First-principles data

We ran HSE06 hybrid DFT on a C–C defect pair (CO–CO) in monoclinic ZrO2 [P2_1/c] (charge -1, spin 1/2, on the O site with 4 Zr at a mean 2.21 Å and the O site with 3 Zr at a mean 2.09 Å, about C1 symmetry, nucleus: Zr with 6 O at 2.08 to 2.29 Å and 1 C at 2.38 Å, 3.72 Å from the atom with the most spin) (remark: this charge is never the stable one) and found that its integrated spin magnetization in the atom's Voronoi volume is 0.065 electrons, its site-projected net spin of s character (PAW sphere) is 0.006 electrons, its p-orbital spin population in the atom's PAW sphere is 0.002 electrons, its d-orbital spin population in the atom's PAW sphere is 0.042 electrons and its f-orbital spin population in the atom's PAW sphere is 0.001 electrons.
When the reaction Y-O-H* + AlMe3 → Y-O-AlMe2* + CH4 (next cycle's ligand exchange; following O-H* + YCp3 → O-Y(C5H5)2* + CpH and then O-Y(C5H5)2* + H2O → O-Y(C5H5)(OH)* + CpH and then O-Y(C5H5)(OH)* + H2O → O-Y(OH)2* + CpH; the grafted Y is bonded to three O and one OH of the surface) on α-cristobalite SiO2(101) with a single-silanol surface concentration of 4.9 × 10¹⁴ cm⁻² (simulation box cross-sectional area: 1.63 nm2) is calculated with transition-state theory on RPBE//r²SCAN+rVV10 (remark: r2SCAN+rVV10 missed its lab check on barriers; a surface group had already gained or lost an atom, unlike in the equation; the starting fragment isn't quite the equation's), the log10 of the first-order rate constant in s⁻¹ for barrier crossing from the adsorbed state at 100 °C is 0.9, the log10 of the first-order rate constant in s⁻¹ for barrier crossing from the adsorbed state at 200 °C is 3.5, the log10 of the first-order rate constant in s⁻¹ for barrier crossing from the adsorbed state at 300 °C is 5.2 and the log10 of the first-order rate constant in s⁻¹ for barrier crossing from the adsorbed state at 400 °C is 6.3.
When interstitial C near the interface of nitrided SiO2 on the polar faces of 4H-SiC (5.4 Å into the 4H-SiC from interface 2, the C face, (000-1), of 4H-SiC against nitrided SiO2, bonded to 1 C + 2 Si at charge +2, bonded to 4 Si at charge -2) is calculated with r2SCAN meta-GGA (remark: one site in one model; the defect moves or rebonds away from this site; its depth differs with its charge; the same calculation in HSE06 missed its lab check), the Fermi level above the 4H-SiC VBM at which charge states -1 and -2 have equal formation energy is 2.59 eV.
We ran RPBE//rev-vdW-DF2 on the reaction Ni(EtCp)2(g) + 1/2 Si2Cl6(g) + 1/2 H2(g) → NiSi(s) + 2 cyclo[C(CHCH3)CHCHCHCH](g) + 3 HCl(g) (remark: this method missed its lab check, putting depositions too far uphill) and found that its ΔEel for the reaction is 2.13 eV, its free energy of reaction, ΔGr, at 200 °C and a partial pressure of 1 bar for each gas is -0.29 eV, its free energy of reaction, ΔGr, at 300 °C and a partial pressure of 1 bar for each gas is -0.73 eV and its free energy of reaction, ΔGr, at 400 °C and a partial pressure of 1 bar for each gas is -1.17 eV.
We ran DFT (PBEsol) on Fe adatom at a close-packed W(110) step (remark: the same calculation in r2SCAN+rVV10 missed its lab check on barriers) and found that its hop barrier on the terrace at the top of the step is 0.615 eV, its Ea for hopping along the step foot is 0.566 eV, its hopping barrier for interlayer transport down the step, measured from the upper-edge site is 1.130 eV, its additional step-edge barrier for hopping down, taken as descent saddle energy minus terrace saddle energy is 0.810 eV, its Eex for descent of the step (from the upper edge) is 1.322 eV and its Ehrlich–Schwöbel barrier via atomic exchange (saddle-point energy at the step minus that on the terrace) is 1.003 eV.
When the band of the N-H stretch of NH bonded to two Si (one mode per cell) at the reacting site before the step N-H* + SiMe3(NMe2) → N-SiMe3* + HNMe2 on a-Si3N4 surface (4.3 NH2 nm⁻², 4.3 NH nm⁻²) (computational cell 1.2 nm² in area) is calculated with DFT (PBEsol) (remark: such values missed their lab check in r2SCAN+rVV10; one small patch, and a learned potential made the glass), the harmonic frequency is 3475 1/cm.
We ran HSE06 hybrid DFT on Al on Hf's site next to Y on Hf's site in HfO2 [Pca21] (charge -1, spin 1/2, about C1 symmetry, nucleus: Hf with 7 O at 2.06 to 2.22 Å, 3.58 Å from the atom with the most spin) (remark: this charge is never the stable one; the electron may be partly the host's own; the isotropic part lacks core polarization) and found that its hafnium-177 hyperfine interaction tensor eigenvalue closest to zero is -8.15 MHz, its intermediate-magnitude principal value of the ¹⁷⁷Hf hyperfine tensor is -8.79 MHz and its ¹⁷⁷Hf principal hyperfine coupling constant (largest in magnitude) is -9.08 MHz.
When Hf on Al's site next to Zr on Al's site in alpha-Al2O3 [R-3c] (charge +1, spin 1/2, about C3 symmetry, nucleus: Al with 6 O at 1.83 to 2.01 Å, 3.49 Å from the atom with the most spin, mean of 3 alike) is calculated with DD-PBE0 on HSE06 geometries (remark: the isotropic part lacks core polarization), the isotropic component of the aluminum-27 hyperfine interaction is 2.78 MHz and the axial part b of the aluminum-27 hyperfine interaction (A∥ = A_iso + 2b) is 0.46 MHz.
When Ga-site Rh (RhGa) in cubic GaP (M_tot = 1 μ_B at q = +1, M_tot = 0 μ_B at q = 0) is calculated with HISS (remark: the spin is unsure; a lower electronic state was found; such values missed their lab check), the Franck–Condon shift dFC in charge state +1, from the geometry of charge state 0 is 0.29 eV, the Huang–Rhys factor S for relaxation in charge state +1 from the geometry of charge state 0 is 26, the effective vibrational energy ħΩ of the charge +1 state along the +1/0 configuration coordinate is 10 meV, the Franck–Condon shift dFC in charge state 0, from the geometry of charge state +1 is 0.29 eV, the Huang–Rhys factor S for relaxation in charge state 0 from the geometry of charge state +1 is 18 and the effective vibrational energy ħΩ of the charge 0 state along the +1/0 configuration coordinate is 15 meV.
We ran ωB97X-D3(BJ) on the gas-phase proton-transfer reaction SiFI3 + HI → SiI4 + HF and found that its new Si–I bond length in the first product is 2.40 angstrom, its Mayer's bond order for the new silicon-iodine bond in the first-listed product is 1.23, its Hirshfeld partial charge on the Si atom of the first product is 0.15 e, its d(H–F) of the new bond in the second product is 0.93 angstrom and its second-product Mayer bond order for the newly created H–F bond is 0.97.
We ran RPBE on rescaled rev-vdW-DF2 geometries on H in place of one Ru atom 4.6 Å below the Ru(10-10) surface (H sits at the side of the vacancy, whose formation is included) (remark: the same calculation in rev-vdW-DF2 missed its lab check on pure metals) and found that its replacement energy of Ru by H, with ½ H2(g) as the H source and solid Ru as the Ru reservoir is 2.46 eV.
When interstitial Cu (Cu_i) in cubic NiSi2 [Fm-3m] is calculated with r2SCAN meta-GGA (remark: not checked against measurements), the heat of solution of Cu from bulk copper is 2.44 eV.
We ran B3LYP-D4/C-PCM on the second transition state in the aqueous cleavage of the Zn-S bond of Zn(OH)(H2O)2-SH (a cluster model of ZnS) by HCl (3 further explicit waters, etchant at 1 mol/L, its parts already together, a path on which the metal first binds the new group; at this point: Zn-S breaks) and found that its interatomic distance r(Zn-S) for the bond to the departing group is 3.051 angstrom and its imaginary frequency magnitude is 105 1/cm.
When MgZnO2, Pmc2₁ phase, with 12.5% of Zn replaced by Ce (2.6 × 10^21 cm^-3) (ordered alloy, periodically repeated neutral dopants, lattice constants fixed at the undoped r2SCAN values, no SOC) is calculated with HSE06 on r²SCAN geometries (remark: not checked against measurements; unreliable, as the coarse k-mesh may polarize the carriers falsely), the VBM spin splitting (minority − majority) is 0.002 eV and the minority-spin CBM minus majority-spin CBM is 0.026 eV.
We ran LAK with a full core hole on r²SCAN geometries on a hydroxyl's O at interstitial H (charge +1) in amorphous In-Ga-Zn oxide (In:Ga:Zn = 10:1:1) (remark: such values missed their lab check; a learned potential made the glass; some sites aren't minima in HSE06; some sites include a lasting rearrangement of the glass) and found that its O K-edge XAS onset energy averaged over the 13 sites coordinated by 3 In (at a cross section of 0.25 Mb, broadened by 1 eV, aligned to the experimental ZnO peak) is 533.30 eV, its O K-edge XAS centroid (528–548 eV, 1 eV broadening, calibrated to the measured ZnO peak, averaged over 28 sites) is 539.29 eV, its lowest O K-edge XAS centroid among 28 sites (528–548 eV window, 1 eV broadening, aligned to the experimental peak of ZnO) is 538.74 eV, its highest O K-edge XAS centroid among 28 sites (528–548 eV window, 1 eV broadening, aligned to the experimental peak of ZnO) is 539.98 eV, its O K-edge NEXAFS centroid variability between sites (1 SD, n = 28) is 0.32 eV and its E_centroid (O K-edge XAS, 528–548 eV, 1 eV broadening, calibrated to expt. ZnO peak, avg. of the 6 sites bonded to 2 In) is 539.19 eV.
We ran r²SCAN+rVV10 on dicobalt hexacarbonyl tert-butylacetylene adsorbed on a free monolayer of WS2 (0.72 intact molecules per nm²) (remark: not checked against measurements) and found that its adsorption energy, defined as E(adsorbate/surface) − E(surface) − E(free adsorbate) is -0.76 eV.